Simulation summary

DFT-PBEsol run on Li7VAs4 [C2/c] finished: atomic volume = 17.7 Å³ per atom
RPBE run on NiAs-type PtSb finished: N(E) within ~0.2 eV of E_F = 0.486 states/eV per atom